{"formula": "amorphous indium-gallium oxide (1:5 In:Ga)", "case": "O atom (bonded to 1 In and 2 Ga; 2.78 Å from the defect) at an O vacancy holding one H (charge +1; as H on metal; the missing O was bonded to 1 In and 2 Ga; nearest metals Ga at 1.8 Å, In at 2.3 Å, Ga at 3.0 Å, Ga at 3.6 Å and Ga at 3.7 Å)", "xc": "HSE06 on r2SCAN geometries", "remark": "such values missed their lab check; a learned potential made the glass; includes a lasting rearrangement of the glass", "¹⁷O C_Q [MHz]": 5.72}